compound & space group & case & method & remark & result \\
\hline
boundary diffusion of W in hcp Ru along the (11-23)[1-100] symmetric tilt boundary & - & - & GGA-PBEsol & the same calculation in r2SCAN missed its lab check; may depend on the cell's width & tungsten interstitial or interstitialcy migration barrier in the [11-2-2] direction 1.60 eV \\
wurtzite GaN & P63mc, no. 186 & F_i–S_N, charge 0, Cs symmetry, local vibrational mode: the 5th highest of 7, in a phonon gap & r²SCAN & - & fractional contribution to the kinetic energy of the mode from one nitrogen atom located 2.43 Å from the defect fluorine 0.02; tilt of the defect F atom's oscillation direction away from the c-axis 61 deg \\
a-In–Ga–Zn–O with cation ratio In:Ga:Zn = 2:1:3 & - & Zn atom (neighbours O at 1.97, 1.99 and 2.06 Å; H at 1.63 Å; nearest metal Zn at 2.81 Å; 1.63 Å from the defect) at interstitial H (charge -1; as H on metal; nearest metals Zn at 1.6 Å, Zn at 1.7 Å, Zn at 2.8 Å, Zn at 2.8 Å and Ga at 3.0 Å) & LAK ΔSCF on r2SCAN geometries & not checked against measurements; a learned potential made the glass; usually not the lowest form at this charge; without the cell's charged background, about 0.2 eV higher per unit of positive charge & XPS chemical shift ΔEb of the Zn 2p level relative to its mean in the defect-free film 0.18 eV \\
P-4m2 phase of InAlP2 in which beryllium substitutes for 12.5% of the indium atoms (1.4×10²¹ dopants per cm³) & - & ordered alloy supercell, periodic charge-neutral doping, pristine r2SCAN lattice constants, SOC not included & TASK on r2SCAN geometries & the same calculation in HSE06 missed its lab check; the band edge that is followed isn't the host's outermost in this method & calculated Eg(charged) − Eg(neutral) for the undoped host with as many holes in jellium 0.064 eV \\
wurtzite AlN & P63mc & interstitial Co, charge -1, no free-carrier scattering, 1e20 defects/cm³, averaged over directions & r2SCAN + T-matrix and Boltzmann transport & this method missed its lab check on dopants that give free carriers; the defect's scattering is probably a little low & lattice thermal conductivity κL at 200 K 199 W m⁻¹ K⁻¹; lattice thermal conductivity κL at 400 K 107 W m⁻¹ K⁻¹; lattice thermal conductivity κL at 600 K 76.9 W m⁻¹ K⁻¹ \\
hexagonal La2O3 & - & Cu_La defect, charge +2, spin 1, about C1 symmetry, nucleus: La with 7 O at 2.33 to 2.78 Å, 2.78 Å from the atom with the most spin, mean of 2 alike & PBEsol on HSE06 geometries & a lower, rearranged state exists; the isotropic part lacks core polarization & ¹³⁹La Fermi contact hyperfine coupling -5.77 MHz; anisotropic ¹³⁹La hyperfine coupling constant b (A∥ = a + 2b) -0.48 MHz \\
single H-for-Ni substitution (site depth 0.7 Å) in Ni-terminated δ-Ni2Si(100) & - & b shortest, a intermediate, c longest axis, H at the side of the vacancy, vacancy formation counted & BEEF-vdW on rescaled rev-vdW-DF2 geometries & the same calculation in rev-vdW-DF2 missed its lab check on pure metals; the clean slab may be magnetic & energy to substitute H for Ni, with H from ½ H2(g) and Ni returned to ferromagnetic Ni(s) 0.80 eV \\
baddeleyite (ZrO2) & - & Ir_Zr defect, charge +3, spin 2, about C1 symmetry, nucleus: O with 1 Ir at 1.88 Å and 2 Zr at 2.26 to 2.48 Å, 1.88 Å from the atom with the most spin & HSE & - & ¹⁷O A-tensor eigenvalue of smallest magnitude 7.90 MHz; ¹⁷O HFC principal value Aii (second largest in magnitude) -12.6 MHz; ¹⁷O principal hyperfine coupling constant (largest in magnitude) -22.4 MHz; core correction A1c to the ¹⁷O Fermi-contact hyperfine coupling 13.7 MHz \\
gaseous Y(iPr)Cl2 & - & name: dichloro(isopropyl)yttrium & binary-encounter-Bethe (BEB) theory on Hartree-Fock orbitals with an ωB97M-V threshold & not checked against measurements & total ionization cross section at an incident electron energy of 10 eV 0.302 Å²; total ionization cross section at an incident electron energy of 12 eV 0.720 Å²; total ionization cross section at an incident electron energy of 15 eV 2.99 Å²; total ionization cross section at an incident electron energy of 20 eV 7.30 Å²; total ionization cross section at an incident electron energy of 30 eV 13.0 Å²; total ionization cross section at an incident electron energy of 50 eV 17.6 Å² \\
W(110) (clean surface) & - & Si atom (in SiH; bonded to H, and to 4 W of the surface) of the adsorbed product of the step SiH3* → SiH2* + H* (earlier: SiH4 dissociates at its bond to H), surface coverage 0.88 nm⁻² & PBEsol ΔSCF on r2SCAN+rVV10 geometries & its lab check passed, but had no case like this; the product may have lower forms & Si 2p3/2 binding energy (referenced to the Fermi level, calibrated to one measured line) 99.40 eV \\
gaseous SnFBr & - & name: bromofluorotin & binary-encounter-Bethe (BEB) theory on G0W0 levels//ωB97X-D3(BJ) & not checked against measurements & total ionization cross section at an incident electron energy of 100 eV 8.82 Å²; total ionization cross section at an incident electron energy of 200 eV 6.84 Å²; total ionization cross section at an incident electron energy of 500 eV 3.96 Å²; total ionization cross section at an incident electron energy of 1000 eV 2.39 Å² \\
aqueous [WF4(H2O)2] & - & octahedral, triplet & ωB97M-V/SMD//B3LYP-D4 with no outer waters & - & energy of the highest occupied molecular orbital -8.041 eV; orbital energy of the possibly diffuse LUMO 0.381 eV; implicit solvation energy -142.5 kJ mol⁻¹; molecular dipole moment 2.18 D \\
isolated N adatom on Nb(100) & - & - & RPBE & not checked against measurements & adatom adsorption energy, E_ads = E(slab+atom) − E(slab) − E(atom) -7.934 eV \\
XeF2 on the bare GaAs(110) surface & - & coverage 0.74 per nm², reacted: split into Xe (unbound), F (on Ga) and F (on As), 2 Xe-F bonds opened & rev-vdW-DF2//r2SCAN+rVV10 & the same calculation in r2SCAN+rVV10 missed its lab check & reactive chemisorption energy, gas-phase reference (negative = exothermic) -4.59 eV \\
hydroxylated (001) surface of anatase TiO2, bearing 4.7 terminal OH groups per square nanometre & - & reaction OH* + H2O2 → OOH* + H2O (surface group's replacement), 1.28 nm² supercell & HSE06-D3(BJ)//r2SCAN+rVV10 & not checked against measurements & adsorption energy before reaction (negative if bound) -0.83 eV; reaction energy from separated reactants to separated products 0.11 eV; energy change from the separated reactants to the separated products, at the energetically preferred site found -0.20 eV; reaction energy from separated reactants to adsorbed products, before desorption -0.43 eV; energy required to desorb the gaseous product 0.53 eV \\
MgZn3Se4 & P-43m, no. 215 & Ga_Zn defect, ordered alloy, elemental reference states for all atomic chemical potentials & r2SCAN with HSE06 band edges & not checked against measurements & formation energy with the Fermi level at midgap 0.31 eV; favored charge state for the Fermi level at the gap center 1 e \\
oxygen vacancy in amorphous indium–germanium oxide (In:Ge atomic ratio 5:1) & - & mean over 5 O sites surrounded by 3 In, EF at the conduction-band minimum, referenced to ½O2 & HSE & a learned potential made the glass; not checked against measurements; some of its traps are shallow in r2SCAN, and may ionise in a larger cell; at some sites another trap is over 1 eV lower & E^f (q = 0) 3.01 eV \\
shorted capacitor of wurtzite Al0.67Sc0.33N (0001) on Ti-ended TiN(111) and under W(110) & - & 8 cation planes thick, ordered alloy with zigzag chains of the rarer cation, rock-salt TiN and bcc W strained to fit the film, abrupt single-domain model, polarized toward the top interface & TASK on r2SCAN+rVV10 geometries & the same calculation in HSE06 missed its lab check; the bottom electrode is strained by up to 5.6% & n-type SBH (polarization away from the interface) 0.94 eV; n-type SBH (polarization into the interface) 1.87 eV; hole barrier Φh at the interface with negative bound polarization charge 3.08 eV; hole Schottky barrier height with polarization pointing toward the interface 2.14 eV \\
gas-phase dissociation RhCp(CO)(thf)⁺ → Rh(CO)(thf)⁺ + Cp & - & thf: tetrahydrofuran & ωB97M-V//ωB97X-D3(BJ) & not checked against measurements; a ground state's spin is unsure & 0 K dissociation energy 3.46 eV \\
EtOH adsorbed on bare β-Si3N4(10-10) & - & associative (non-dissociative) adsorption at 0.76 nm⁻² & HSE06-D3//r2SCAN+rVV10 & not checked against measurements; a bond of the surface opens & adsorption energy, negative when adsorption is favourable -2.08 eV \\
Pbcn HfO2 (111) slab in vacuum (5 cation layers) & - & hkl for a 4.9 × 5.7 × 5.2 Å cell, ε_biax = -3%, bare & one-shot HSE06 on r2SCAN+rVV10 orbitals and geometries & not checked against measurements; it may have no barrier to the lower form; only metastable; the k-mesh can miss a band edge & ionisation potential referenced to the higher of the two faces' vacuum levels 8.07 eV; depth of the valence band maximum below the lower of the two surface vacuum levels 7.33 eV; electron affinity of the surface with the higher vacuum level 2.72 eV; depth of the conduction band minimum below the lower of the two surface vacuum levels 1.98 eV; calculated band-gap energy (counting any surface states) 5.35 eV \\
second transition state in the aqueous cleavage of the Si-Sb bond of SiF3-SbH2 (a cluster model of antimony-doped silicon) by OH⁻ & - & 3 further explicit waters, etchant at 1 mol/L, associative path; at this point: Si-Sb breaks & ωB97M-V/SMD//B3LYP-D4 & - & Si-Sb Wiberg bond order (bond to the leaving group) 0.18; q_IAO(central Si) 2.05 e; IAO atomic charge on the departing Sb atom -0.54 e \\
decomposition of adsorbed CH3C to adsorbed CH3 and adsorbed atomic carbon on Al/Ru-terminated RuAl(110) & - & - & optB88-vdW//rev-vdW-DF2 & the same calculation in rev-vdW-DF2 missed its lab check & reaction barrier measured from the adsorbed reactant 1.67 eV \\
1T-HfS2 & - & Au_i defect, chemical potentials referenced to the elemental phases & rev-vdW-DF2 with HSE06 band edges & a lower state may be missing; not checked against measurements & formation energy with the Fermi level at midgap 0.87 eV; favored charge state for the Fermi level at the gap center 1 e \\
amorphous In-Ga-Zn oxide (In:Ga:Zn = 3:2:1) & - & O atom (bonded to 3 In and 1 Ga; 3.25 Å from the defect) at an O vacancy with one H 6.8 Å away (charge +1; as H on metal; the missing O was bonded to 2 In, 1 Ga and 1 Zn; the metals nearest to the vacant site are Zn at 1.9 Å, In at 1.9 Å, Ga at 2.3 Å, In at 2.5 Å and In at 3.4 Å) & r²SCAN & such values missed their lab check; a learned potential made the glass; includes a lasting rearrangement of the glass & ¹⁷O NMR quadrupolar coupling parameter C_Q 1.96 MHz; η (EFG) 0.70 \\
Ni & Fm-3m, no. 225 & S_i defect, FM order, H2S/H2 atmosphere with 1 bar of each gas, with compound formation suppressed & PBEsol on rescaled RPBE geometries & not checked against measurements & log10 of the sulfur solubility (atoms per host atom) at 100 °C -28.9; log10 of the sulfur solubility (atoms per host atom) at 400 °C -17.4; log10 of the sulfur solubility (atoms per host atom) at 800 °C -11.9 \\
the aqueous cleavage of the Si-O bond of Si(OH)F2-OSiH3 (a cluster model of SiO2) by H3PO4 & - & 1 further explicit water, etchant at 1 mol/L, associative path & LC-ωPBE-D3(BJ)/SMD//B3LYP-D4 & this method missed its lab check & G(reactant complex) − G(separated reactants) at 25 °C 18.8 kJ mol⁻¹; relative free energy ΔG of the adduct IM1 at 25 °C (separated reactants taken as zero) 25.4 kJ mol⁻¹; ΔG of the second intermediate vs. separated reactants (adduct, 25 °C) 50.5 kJ mol⁻¹; Gibbs free energy of TS3 (Si-O bond cleavage) relative to the separated reactants at 25 °C 54.4 kJ mol⁻¹; G_rel of the product complex (25 °C, reference: infinitely separated reactants) 34.3 kJ mol⁻¹ \\
HfZrO4 & Pc, no. 7 & C_O defect, O site, CN = 2 Hf + 2 Zr, ⟨d⟩ = 2.19 Å, M = 1 μB (q = +3) and 0 μB (q = +2) & HSE06 + one-dimensional multiphonon theory & it has rearranged away from the named sites; other routes probably dominate; such values missed their lab check badly, and real capture can be far faster & direct MPE electron capture cross section at 300 K (initial charge +3) 9.7e-20 cm²; direct MPE electron capture cross section at 150 K (initial charge +3) 1.8e-20 cm²; direct MPE electron capture cross section at 450 K (initial charge +3) 6.6e-19 cm²; electron trapping coefficient at 300 K via direct multiphonon emission, trap charge state +3 prior to capture 8.4e-13 cm³/s; Ea of the electron capture cross section around 300 K, defect initially in charge state +3 0.10 eV \\
ScN & Fm-3m, no. 225 & stretched along [110], otherwise unconstrained & r²SCAN & - & ΔV/V0 at 1% tensile strain 0.6 %; ΔV/V0 at 2.5% tensile strain 1.6 %; ΔV/V0 at 5% tensile strain 3.2 % \\
W2C & P-31m, no. 162 & Cr_i defect & RPBE on r2SCAN geometries & not checked against measurements & E_sol(Cr) vs. bulk Cr 4.12 eV \\
acetylacetone (enol) adsorbed on zinc-blende ZnS(110), with one H2S for each top Zn, a third of them split into SH and H & - & coverage 0.82 per nm², intact & r2SCAN+rVV10 & - & shortest H-bond distance r(H···O), surface S-H donor 1.78 Å; largest O-H bond length change, adsorbed minus free molecule -0.016 Å; largest C-O bond length change, adsorbed minus free molecule 0.012 Å; largest adsorption-induced change in C-C bond length -0.010 Å \\
a-In–Ga–Zn–O with cation ratio In:Ga:Zn = 3:1:1 & - & In atom (neighbours O at 2.07, 2.15, 2.21 and 2.34 Å; nearest metal In at 3.02 Å; 2.2 Å from the defect) with the most spin in its sphere at an O vacancy holding one H (charge 0; as H on metal; the missing O was bonded to 1 In and 3 Zn; nearest metals Zn at 2.0 Å, Zn at 2.0 Å, In at 2.2 Å, Zn at 2.8 Å and In at 3.0 Å) & r²SCAN & a learned potential made the glass; it may ionize in a larger cell; this form is never the stable one in HSE06 & local s spin magnetization inside the PAW sphere 0.072 electrons; p-orbital spin population in the atom's PAW sphere 0.045 electrons; nd↑ − nd↓ in the atom's PAW sphere 0.006 electrons \\